MoAs (P4/nmm, #129) by LDA → lowest optical-branch frequency at the BZ center (negative for an imaginary mode) 139.9 cm^-1
In2S3 (Pbcn, #60) by HSE06 → lowest optical-branch frequency at the BZ center (negative for an imaginary mode) 60.38 cm^-1
Sr2HfS4 (Pbam, #55) by GGA-PBEsol → lowest optical-branch frequency at the BZ center (negative for an imaginary mode) 21.98 cm^-1, ⟨ε∞⟩ 6.267, κl,avg (300 K) 2.449 W m⁻¹ K⁻¹, mean κ_lat of the monoisotopic crystal at room temperature 2.456 W m⁻¹ K⁻¹, isotropically averaged refractive index n(λ → ∞) 2.503
3R-NbS2 (R3m, #160) by GFN1-xTB (tight binding) (remark: doubtful: it relaxed to a cell whose proportions differ from the given one's by over 8%) → lowest optical-branch frequency at the BZ center (negative for an imaginary mode) 153.6 cm^-1
Ti3AlC (Pm-3m, #221) by HSE06 → lowest optical-branch frequency at the BZ center (negative for an imaginary mode) 217.7 cm^-1
TiReS3Se (P3m1, #156) by r²SCAN+D3(BJ) → lowest optical-branch frequency at the BZ center (negative for an imaginary mode) 32.66 cm^-1
tetragonal antiperovskite Li2HOCl by optB88-vdW → lowest optical-branch frequency at the BZ center (negative for an imaginary mode) 146.7 cm^-1
ZrMo2N3 (P-6m2, #187) by GGA-PBEsol → lowest optical-branch frequency at the BZ center (negative for an imaginary mode) 70.06 cm^-1
Y3IrPd2Al3 (P-62m, #189) by GGA-PBEsol → lowest optical-branch frequency at the BZ center (negative for an imaginary mode) 89.24 cm^-1, phonon contribution to the basal-plane electrical resistivity at room temperature 60.64 μΩ·cm, phonon contribution to the c-axis resistivity at room temperature 22.19 μΩ·cm, electron-phonon coupling parameter 0.365, mean free path of electrons at room temperature 4.822 nm
BeZn4Se2Te3 (Cm) by SevenNet-l3i5 (machine-learned potential) → lowest optical-branch frequency at the BZ center (negative for an imaginary mode) 42.95 cm^-1
Pd5Sn (C2/m, #12), (010) biaxial strain, ε = +3% by PET-OMat-S (machine-learned potential) → lowest optical-branch frequency at the BZ center (negative for an imaginary mode) 92.95 cm^-1
CeAg2Ga (Fm-3m, #225) by GGA-PBEsol → lowest optical-branch frequency at the BZ center (negative for an imaginary mode) 94.23 cm^-1
V2S (P4/nmm, #129) by vdW-DF3-opt1 → lowest optical-branch frequency at the BZ center (negative for an imaginary mode) 84.38 cm^-1
CsPbBr3 (Cmcm, #63), (010) biaxial strain, ε = +3.6% by GGA-PBEsol → lowest optical-branch frequency at the BZ center (negative for an imaginary mode) 24.31 cm^-1, ⟨ε∞⟩ 4.367, isotropically averaged refractive index n(λ → ∞) 2.090
Ru2CuPtO8 (Immm), -1.5% biaxial strain in the (100) plane, other dimensions held by r²SCAN → lowest optical-branch frequency at the BZ center (negative for an imaginary mode) -56.51 cm^-1
HfTiCN (R3m, #160), at 7.5 GPa by HSE06 → lowest optical-branch frequency at the BZ center (negative for an imaginary mode) 192.3 cm^-1
MgAl2HfO6 (R3), on the lattice of MgSc2HfO6 by r²SCAN → lowest optical-branch frequency at the BZ center (negative for an imaginary mode) 79.03 cm^-1, ⟨ε∞⟩ 3.564, isotropically averaged refractive index n(λ → ∞) 1.888, birefringence (ne − no) -0.027
Sc4BiSb3Se4 (I4mm, #107) by PET-OMat-S (machine-learned potential) → lowest optical-branch frequency at the BZ center (negative for an imaginary mode) 38.66 cm^-1
VFeRhPt (Pmmm, #47) by GGA-PBEsol (remark: doubtful) → lowest optical-branch frequency at the BZ center (negative for an imaginary mode) 103.9 cm^-1
Ni2SnO4 (Fd-3m), on the lattice of Ni2GeO4 by HSE06 → lowest optical-branch frequency at the BZ center (negative for an imaginary mode) 138.8 cm^-1
Zr3NiO (Cmcm, #63) by HSE06 → lowest optical-branch frequency at the BZ center (negative for an imaginary mode) 86.24 cm^-1
Sn7C (Pmm2, #25), +1.5% [001] uniaxial strain by GGA-PBEsol → lowest optical-branch frequency at the BZ center (negative for an imaginary mode) 31.67 cm^-1
TaCuGe (P6_3/mmc, #194) by r²SCAN → lowest optical-branch frequency at the BZ center (negative for an imaginary mode) 64.49 cm^-1
Lu2O2Te (P-3m1, #164), (10-10) biaxial strain, ε = +0.5% by HSE06 → lowest optical-branch frequency at the BZ center (negative for an imaginary mode) 97.94 cm^-1
α-PbO (P4/nmm), +1.5% biaxial strain in the (110) plane by LDA → lowest optical-branch frequency at the BZ center (negative for an imaginary mode) 83.69 cm^-1
YFe2P2 (I4/mmm, #139) by r²SCAN → lowest optical-branch frequency at the BZ center (negative for an imaginary mode) 165.4 cm^-1
SnGe5N8 (F-43m) by GGA-PBEsol → lowest optical-branch frequency at the BZ center (negative for an imaginary mode) 148.7 cm^-1, ⟨ε∞⟩ 7.318, κl,avg (300 K) 31.13 W m⁻¹ K⁻¹, mean κ_lat of the monoisotopic crystal at room temperature 32.75 W m⁻¹ K⁻¹, isotropically averaged refractive index n(λ → ∞) 2.705, birefringence (ne − no) 0.000
InGa3AlSb5 (R3m, #160), (0001) biaxial strain, ε = -1% by PET-OMat-S (machine-learned potential) → lowest optical-branch frequency at the BZ center (negative for an imaginary mode) 29.13 cm^-1
HgSb2Se2Cl2 (C2/m, #12), (001) biaxial strain, ε = +0.8% by GGA-PBEsol → lowest optical-branch frequency at the BZ center (negative for an imaginary mode) 20.03 cm^-1
Pd2Cu2InSn (I4mm) by MACE-MPA-0 (machine-learned potential) → lowest optical-branch frequency at the BZ center (negative for an imaginary mode) 66.53 cm^-1
ZnGa2S4 (P-42m, #111) by LDA → lowest optical-branch frequency at the BZ center (negative for an imaginary mode) 94.92 cm^-1
MgRh2NiC (P4/mmm, #123), -2.4% biaxial strain parallel to (110), zero out-of-plane strain by HISS → lowest optical-branch frequency at the BZ center (negative for an imaginary mode) 126.7 cm^-1